Simulation summary

Calculations on aqueous [Zn(C2H3O2)(OH)(H2O)3] (trigonal bipyramidal, singlet, ligand bound by 1 carboxyl O; ligand, in any protonation state: acetate) with ωB97M-V/SMD//B3LYP-D4 with no outer waters yield a WBI(Zn–O_carboxyl) of 0.16, a WBO(Zn–OH) of 0.26, a smallest Wiberg bond order among the Zn–OH2 bonds of 0.08 and a maximum Zn–OH₂ Wiberg bond index of 0.12.
With ωB97M-V/SMD//B3LYP-D4 with no outer waters, we obtain for [Zn(C2H3O3)(H2O)4]+ (solvent: water) (octahedral, singlet, ligand bound by 1 alcohol OH and 1 carboxyl O, protonated at coordinated alcohol O; ligand, in any protonation state: glycolate) a WBI(Zn–O_carboxyl) of 0.15, a Wiberg bond order from Zn to the ligand's alcohol OH of 0.10, a smallest Wiberg bond order among the Zn–OH2 bonds of 0.10 and a maximum Zn–OH₂ Wiberg bond index of 0.12.